Simulation summary

- Cs2AgF4 (space group Cmce): DFT-r2SCAN energy of formation -2.33 eV per atom